Within r²SCAN+rVV10, pyridine adsorbed on bare NiAl(110) (coverage 1.08 per nm², intact) (remark: this method missed its lab check) is found to have an Ead (negative values indicate attraction to the surface) of -1.13 eV. BCl3 adsorbed on amorphous HfO2 with 6.7 OH per nm² (coverage 0.84 per nm², intact) was studied in RPBE-D3//r²SCAN+rVV10 (remark: not checked against measurements; one small patch, and a learned potential made the glass; a bond of the surface opens), where its Ead (negative values indicate attraction to the surface) equals -1.75 eV. Within RPBE-D3//r²SCAN+rVV10, atomic Br adsorbed on hydroxylated α-Al2O3(0001), with 15.3 bridging OH per nm² (coverage 0.73 per nm²) (remark: not checked against measurements) is found to have an Ead (negative values indicate attraction to the surface) of -0.97 eV and an energy of adsorption from half an isolated Br2 molecule of 0.15 eV. CH3CH2CH2CH3 on Pt(111) was studied in rev-vdW-DF2 (remark: this method missed its lab check), where its adsorption energy, with more negative values meaning stronger binding equals -0.56 eV and its formation energy relative to CH4(g) and H2(g) equals 1.39 eV. Within HSE06-D3//r²SCAN+rVV10, Hf(NMe2)4 adsorbed on hydroxylated wurtzite ZnO(0001), with 5.6 bridging OH per nm² (coverage 0.92 per nm², intact) (remark: not checked against measurements; the slab has an unscreened polarization field; a bond of the surface opens) is found to have an Ead (negative values indicate attraction to the surface) of -3.30 eV. Within rev-vdW-DF2//r²SCAN+rVV10, TiCl4 adsorbed on fluorinated anatase TiO2(101), with 5.2 terminal F and 5.2 bridging F per nm² (coverage 0.86 per nm², intact) (remark: not checked against measurements) is found to have an Ead (negative values indicate attraction to the surface) of -0.29 eV. HfF4 on partially silylated alpha-cristobalite SiO2(101) with 2.4 OSiMe3 and 2.4 OH per nm² (coverage 0.61 per nm², intact) was studied in rev-vdW-DF2//r²SCAN+rVV10 (remark: not checked against measurements; distant slab atoms move, so it may depend on the cell's size; one of several forms of this termination), where its Ead (negative values indicate attraction to the surface) equals -0.89 eV. CoCp2 adsorbed on amorphous Si3N4 with 4.3 NH2 and 4.3 NH per nm² (coverage 0.86 per nm², intact) was studied in r²SCAN+rVV10 (remark: not checked against measurements; one small patch, and a learned potential made the glass; the surface is metastable, as it has a lower form), where its Ead (negative values indicate attraction to the surface) equals -0.72 eV. (CH3)3CNH2 on Ru(0001) was studied in optB88-vdW//rev-vdW-DF2 (remark: the same calculation in rev-vdW-DF2 missed its lab check), where its adsorption energy, with more negative values meaning stronger binding equals -1.48 eV and its ΔEf (vs. CH4(g), NH3(g), H2(g)) equals 1.12 eV. H2O adsorption on OH- and H-covered Si(100)-2×1, one OH and one H per dimer, all OH on the same side of the row (coverage 0.85 per nm², intact) was studied in HSE06-D3//r²SCAN+rVV10 (remark: not checked against measurements), where its Ead (negative values indicate attraction to the surface) equals -0.66 eV. SiH3N(CH3)2 on Mo(110) was studied in optB88-vdW//rev-vdW-DF2 (remark: the same calculation in rev-vdW-DF2 missed its lab check; some starts fell apart, so it may be short-lived), where its adsorption energy, with more negative values meaning stronger binding equals -2.87 eV and its formation energy relative to CH4(g), NH3(g), SiH4(g) and H2(g) equals -1.29 eV. CH3I adsorption on Ru/Si-terminated CsCl-type RuSi(110) was studied in optB88-vdW//rev-vdW-DF2 (remark: the same calculation in rev-vdW-DF2 missed its lab check), where its adsorption energy, with more negative values meaning stronger binding equals -0.84 eV and its ΔEf (vs. CH4(g), HI(g), H2(g)) equals -0.20 eV. Within r²SCAN+rVV10//rev-vdW-DF2, Hacac adsorbed on Co/Si-terminated CoSi(100) (Hacac: acetylacetone (enol)) (remark: the same calculation in rev-vdW-DF2 missed its lab check; the slab's lower magnetic state isn't used) is found to have an adsorption energy, with more negative values meaning stronger binding of -1.86 eV and a ΔEf (vs. CH4(g), H2O(g), H2(g)) of 4.16 eV. InMe3 adsorbed on AlN(0001), with NH2 on three in four of the top Al atoms and NH3 on the rest (coverage 1.00 per nm², intact) was studied in RPBE-D3//r²SCAN+rVV10 (remark: not checked against measurements; the slab has an unscreened polarization field), where its Ead (negative values indicate attraction to the surface) equals -0.75 eV. Sn(NMe2)4 adsorbed on bare amorphous InGaZnO4 (coverage 0.86 per nm², intact) was studied in RPBE-D3//r²SCAN+rVV10 (remark: not checked against measurements; one small patch, and a learned potential made the glass), where its Ead (negative values indicate attraction to the surface) equals -3.09 eV. Within RPBE//rev-vdW-DF2, SiI3CH2CHCH2 adsorbed on Ni/Si-terminated NiSi(010) (axes b < a < c) (remark: the same calculation in rev-vdW-DF2 missed its lab check) is found to have an adsorption energy, with more negative values meaning stronger binding of -0.54 eV and a formation energy relative to CH4(g), SiH4(g), HI(g) and H2(g) of 0.95 eV.